Simulation summary

1. WNi6Ga [P4/mmm]: r²SCAN density of states within about 0.4 eV of the Fermi level 0.708 states/eV per atom
2. GaAl3N3As [P3m1], neutral As monovacancy, 32-atom supercell: LDA density of states within about 0.4 eV of the Fermi level 0.139 states/eV per atom
3. ZrNiCuAl [P-6m2], Ti on the Zr site (8-fold site), substitution level 1/8: r²SCAN+SOC density of states within about 0.4 eV of the Fermi level 0.530 states/eV per atom
4. Ti2Co3Sn2 [R3m], Ni on the Co site (site 3 of 3), substitution level 1/12: GGA-PBEsol density of states within about 0.4 eV of the Fermi level 0.576 states/eV per atom, spin polarisation near the Fermi level 30.57 %, net spin moment of the cell 4.868 μB, largest spin moment on one atom 0.721 μB
5. Nb2MoReSe8 [Pmm2], neutral Re-on-Nb antisite defect (site 2 of 2), 24-atom supercell: r²SCAN+rVV10 density of states within about 0.4 eV of the Fermi level 0.329 states/eV per atom
6. In3BN4 [P-43m], neutral B monovacancy, 64-atom supercell: GGA-PBEsol density of states within about 0.4 eV of the Fermi level 0.320 states/eV per atom
7. TiHf6Zr2 [Amm2]: OFR2 density of states within about 0.4 eV of the Fermi level 0.950 states/eV per atom, energy of mixing from TiZr8 and TiHf8 in the P6/mmm structure -11.32 meV/atom
8. LiIrBi2O6 [R3], Ge on the Bi site (site 2 of 2), substitution level 1/6: r²SCAN density of states within about 0.4 eV of the Fermi level 0.390 states/eV per atom
9. Ta2W2Se7Te [Pm], neutral Se self-interstitial, 24-atom supercell: r²SCAN density of states within about 0.4 eV of the Fermi level 0.327 states/eV per atom
10. Hf3Cu4Ge2 [P-62m]: HSE density of states within about 0.4 eV of the Fermi level 0.242 states/eV per atom
11. ScHf6N8 [Fm-3m], neutral Hf vacancy, 30-atom cell: rev-vdW-DF2 density of states within about 0.4 eV of the Fermi level 0.102 states/eV per atom
12. paramelaconite (Cu4O3), In on the Cu site (4-fold site), substitution level 1/16: r²SCAN density of states within about 0.4 eV of the Fermi level 0.165 states/eV per atom, spin polarisation near the Fermi level -82.07 %, net spin moment of the cell 6 μB, largest spin moment on one atom 0.570 μB